Simulation summary

Formula  Space group  Case  Functional  Remark  Result  experiment
SrGe2I6  C2/m  +2% biaxial strain in the (001) plane  GW (G0W0@r2SCAN)  -  calculated VBM–CBM gap 3.34 eV  -
SrMgIn₂Ga₂  No. 164  -  r2SCAN meta-GGA  -  density 5.458 g/cc; average distance from each atom to its closest neighbor 2.963 Å; length of lattice vector a 4.822 Å; lattice constant c 7.268 Å; average of the 7 shortest interatomic distances from the In site 2.970 Å  -
LaIrGa₂  No. 63  -  DFT (PBEsol)  -  average volume per atom 20.4 A^3/atom  -
Bi₂Sc₂O  No. 123  8 GPa  DFT (PBEsol)  -  DOS near EF (about ±0.2 eV) 0.784 states/eV per atom  -
BaCoO2H  P4/mmm  -  MACE-MPA-0 (machine-learned potential)  -  C11 121.9 GPa; C12 136.8 GPa; C13 81.30 GPa; C33 146.9 GPa; C44 77.54 GPa  -
HfZr₃Sb₂As₂  No. 156  -  r2SCAN meta-GGA  -  length of lattice vector a 3.927 Å; lattice constant c 13.31 Å; density 7.899 g/cc; average distance from each atom to its closest neighbor 2.745 Å  -
TiSn₂S₄Se₂  No. 164  -  r2SCAN+D3(BJ)  -  average volume per atom 22.8 A^3/atom  -
Mn₃Cu  No. 59  -  DFT (PBEsol)  doubtful  average volume per atom 10.7 A^3/atom  -
Sn₃CuAu₂  No. 167  -  MS2  doubtful: it includes the strain energy of another functional's geometry  formation energy from the elements -0.18 eV per atom  -
Sr₃Mg₂P₄  No. 12  (100) biaxial strain, ε = +2%  LAK  -  calculated minimum direct band gap 0.401 eV  -
RbScGaF₇  No. 38  -  GW (G0W0@r2SCAN)  -  calculated VBM–CBM gap 9.00 eV  -
BaAuSeF  No. 129  -  vdW-DF3-opt1  -  lowest zone-centre optic mode frequency (negative when imaginary) -60.23 cm⁻¹  -
Sr₄Sb₂O  No. 107  -  vdW-DF2  -  Hill-averaged shear modulus GH 24.51 GPa; modulus of elasticity (Hill average) 60.04 GPa; C11 81.04 GPa; C12 19.02 GPa; C13 22.61 GPa  -
Cs₂AgCuBr₆  No. 139  (001) biaxial strain, ε = +1%  r2SCAN meta-GGA  doubtful: the gap is so narrow that the bands may be crossed or inverted  calculated minimum direct band gap 0.196 eV  -
Pb₄STe₃  No. 166  (0001) biaxial strain, ε = +1.5%  PET-MAD-S 1.6 (machine-learned potential)  -  strain energy per atom 2.458 meV atom⁻¹; half-trace of the in-plane stress tensor (compression negative) 0.775 GPa  -
Au2Mo2O7  P-1  on the lattice of Ag2Mo2O7  HSE06 hybrid DFT  doubtful: a control may not isolate what it is meant to, or may not be quite as described  calculated VBM–CBM gap 2.29 eV  -
Au₄CoSn₂S₇  No. 5  -  r2SCAN meta-GGA  not the ground state; doubtful  mh* (harmonic average over directions) 1.629 m₀  -
Li7Cu  Fmmm  -  HSE12  -  average volume per atom 18.0 A^3/atom  -
SnSb₃  No. 166  -  r2SCAN meta-GGA  -  length of lattice vector a 8.619 Å; lattice constant c 11.45 Å; density 6.549 g/cc; average distance from each atom to its closest neighbor 2.902 Å; minimum distance from Sn to its nearest neighbors 2.983 Å; maximum first-shell bond length around tin 3.316 Å  -
MnGa₂Al₆  No. 190  -  DFT-LDA  -  DOS near EF (about ±0.4 eV) 0.318 states/eV per atom  -
ZrTiV3Fe  R3m  -  DFT (PBEsol)  -  DOS near EF (about ±0.2 eV) 0.939 states/eV per atom  -
CoCuAl  I4mm  +1.5% uniaxial strain along [100]  r2SCAN meta-GGA  -  average volume per atom 11.6 A^3/atom  -
CdIrNiGa  No. 216  -  HSE06 hybrid DFT  -  DOS near EF (about ±0.2 eV) 0.350 states/eV per atom; mean Fermi speed 8.623 10⁵ m/s  -
ZrSn2S4Se2  Cm  -  MGGAC  -  calculated minimum direct band gap 1.823 eV  -
Nb₂TiO₆  No. 15  -  MACE-MPA-0 (machine-learned potential)  -  lowest zone-centre optic mode frequency (negative when imaginary) 66.00 cm⁻¹  -
MgNdNi₂P₂  No. 164  -  r2SCAN meta-GGA  doubtful: it relaxed to a cell whose proportions differ from the given one's by over 8%  net spin moment 0.51 Bohr magnetons per atom  -
La2Ir3CuTl4  P-4m2  -  HSE06 hybrid DFT  without LO-TO splitting  highest optical phonon frequency at Γ 172 cm⁻¹  -
CrCu₂ZnN  No. 123  (001) biaxial strain, ε = -4.5%  PBEsol+SOC  -  DOS near EF (about ±0.2 eV) 0.511 states/eV per atom; largest on-site spin moment 1.232 μB; magnitude of the largest atomic orbital magnetic moment 0.008 μB  -
geikielite (magnesium titanate)  -  ordered R3̄ structure with 25% unlike-atom pairs  WC  -  calculated VBM–CBM gap 3.65 eV  MgTiO3 (R-3): band gap 3.7 eV (298 K)
Ga₃Se₂S  No. 156  (0001) biaxial strain, ε = +1.5%  rev-vdW-DF2  -  average volume per atom 24.3 A^3/atom  -
SrAg₂AuGa₄  No. 139  under uniaxial strain of +3.6% in the [001] direction  DFT (PBEsol)  doubtful  strain energy per atom 3.326 meV atom⁻¹  -
wurtzite-derived Mg₂SbN₃  No. 36  -  DFT (PBEsol)  -  calculated VBM–CBM gap 1.40 eV  -